Computed values

formula & symmetry & system & functional & remark & energy relative to the P21/m ordering [meV/atom] \\
\hline
Sc3AlN4 & Cmmm & - & GGA-PBEsol & - & 17.08 \\
SbSeCl & Pm, no. 6 & - & rVV10 & - & 132.3 \\
Mo$_2$SSe$_3$ & Pmn2$_1$, no. 31 & - & LDA & doubtful: it includes the strain energy of another functional's geometry & -0.193 \\
AgAuS & Ima2, no. 46 & ordered P1 structure with 50% unlike-atom pairs & rev-vdW-DF2 & doubtful: the cells may differ in a second way, such as a distortion that only some of them made, so their differences needn't come from the stated change & 13.97 \\
BiSbSe$_3$ & Cm, no. 8 & - & HSE12s & doubtful: it includes the strain energy of another functional's geometry & -4.840 \\